DFT results

compound; symmetry; case; theory; remark; result
SrSnO2; Pmmn, #59; -; HSE06; -; volume 21.6 Å³ per atom
Sr2Cu4ZnSi3; C222, #21; Ga substituting for Si (Ga_{Si}) (4-fold site), site fraction 1/9; BLYP; doubtful: it includes the strain energy of another functional's geometry; substitution energy -0.27 eV
Fe4CoAl2; R-3m, #166; (0001) surface, slab thickness = 11.5 Å; HSE06; -; calculated band gap 0.00 eV
CoPt3Cu8Al2; Pm; -; MACE-MPA-0 (machine-learned potential); -; "shear modulus (Hill average) 58.62 GPa; Young's modulus (Hill average) 155.7 GPa; highest zone-centre vibration of the computed cell 380.2 cm⁻¹; energy of mixing from Pt2Cu4Al and Co2Cu4Al in the R3m structure 11.09 meV/atom; Poisson's ratio (Hill average) 0.328; longitudinal speed of sound in a polycrystal 4.621 km/s"
CoPd5; R32; Mn substituting for Co, 1 in 4; PBEsol; -; "lattice constant a 4.701 Å; lattice constant c 13.34 Å; mean distance from the doped site to its 12 nearest neighbours 2.730 Å; change in volume per atom 0.728 %"
RhPd3As8; R-3, #148; -; SevenNet-0 (machine-learned potential); -; bulk modulus 121 GPa
Ca3Al2O6; I4/mmm, #139; (1 0 1) surface, slab thickness = 3.6 Å; HSE06; -; "mean distance to the nearest neighbour 1.939 Å; distance between the film's outermost nuclei 3.292 Å; shortest distance between two atoms 1.763 Å"
Co2Ni3Cu; P4/mmm; -; PBEsol; -; "lattice constant a 2.450 Å; lattice constant c 10.52 Å; density 9.405 g/cm³; mean distance to the nearest neighbour 2.429 Å; mean distance from Cu to its 12 nearest neighbours 2.488 Å"
Mg2Hf2Zr; I4/mmm; -; r2SCAN+SOC; -; density of states within about 0.4 eV of the Fermi level 0.707 states/eV per atom
stannite Cu2HgSnS4; -; Ag substituting for Hg (Ag_{Hg}), site fraction 1/4; r2SCAN; -; substitution energy 0.06 eV
Mn5Si3-type Zr5Si3; -; Au substituting for Zr (Au_{Zr}) (8-fold site), site fraction 1/20; HSE06; -; substitution energy 1.97 eV
Zr3RhGa5; P-62m, #189; (10-10) surface, slab thickness = 22.9 Å; r2SCAN; -; surface energy 1.53 J/m²
Sr4Te3; C2/m, #12; -; r2SCAN; -; volume 41.4 Å³ per atom
Hf3Au5; P4/mmm; (110) surface, 9.9 Å film; r2SCAN+rVV10; -; work function 4.54 eV
V3Mo4; R-3; W substituting for Mo (next to 2 Mo and 6 V), 1 in 16; r2SCAN+SOC; -; substitution energy 0.10 eV
Li2O; Fm-3m; (311) surface, 5.5 Å film; HISS; doubtful: it includes the strain energy of another functional's geometry; surface energy 1.55 J/m²
Ca2Pd3Bi; R-3m, #166; -; MS-B86bl; -; density of states within about 0.4 eV of the Fermi level 0.439 states/eV per atom
Cd4ZnSe4Te; C2, #5; -; r2SCAN; -; volume 28.7 Å³ per atom
Pd8Cu; I4/mmm, #139; (1 1 0) surface, slab thickness = 5.8 Å; r2SCAN; -; "mean distance to the nearest neighbour 2.677 Å; distance between the film's outermost nuclei 3.791 Å; shortest distance between two atoms 2.676 Å"
Ca2In; Pnma; (010) surface, 10.6 Å film; r2SCAN; doubtful: it includes the strain energy of another functional's geometry; surface energy 0.69 J/m²
Mg2Cd4Se5Te; P1, #1; As substituting for Se (As_{Se}) (site 5 of 5), site fraction 1/20; SG4; -; "calculated widest gap near the Fermi level 0.746 eV; calculated gap between filled and empty levels 0.000 eV"
CoNiW2P4; P-3m1, #164; neutral W vacancy (V_{W}), 32-atom simulation cell; HISS; -; density of states within about 0.4 eV of the Fermi level 0.192 states/eV per atom
TiMoC2; R-3m; (10-10) surface, 4.4 Å film; PET-OMat-S (machine-learned potential); -; surface energy 3.19 J/m²
La2TaNbO8; Cm, #8; -; r2SCAN; -; formation energy -3.51 eV per atom
Ga5N4As; R3m, #160; C substituting for N (C_{N}) (site 2 of 4), site fraction 1/16; HSE03; -; density of states within about 0.4 eV of the Fermi level 0.053 states/eV per atom
Pd2B; Pnnm, #58; Cd substituting for Pd (Cd_{Pd}), site fraction 1/16; LDA; doubtful: it includes the strain energy of another functional's geometry; substitution energy 1.32 eV
V6Cr5In; Immm, #71; -; r2SCAN; -; volume 13.0 Å³ per atom
Sc6AlGaO; F-43m, #216; -; WC; -; volume 18.3 Å³ per atom
Pt2GeSn; Pmmn; (100) surface, 4.0 Å film; r2SCAN+SOC; doubtful: it includes the strain energy of another functional's geometry; surface energy 0.85 J/m²
Ba2IrO6; P63mc, #186; neutral Ir vacancy (V_{Ir}), vs. pure elements, 54 atoms/cell; r2SCAN+SOC; doubtful: it includes the strain energy of another functional's geometry; formation energy 10.77 eV
BaRh2SnAs; I4mm, #107; Sb substituting for As (Sb_{As}), site fraction 1/5; r2SCAN+SOC; -; density of states within about 0.4 eV of the Fermi level 0.488 states/eV per atom
BaWN3; P1; neutral Ba vacancy (site 1 of 2), 30-atom cell; DSH; -; "calculated gap between filled and empty levels 1.507 eV; largest spin moment on one atom 0.255 μB"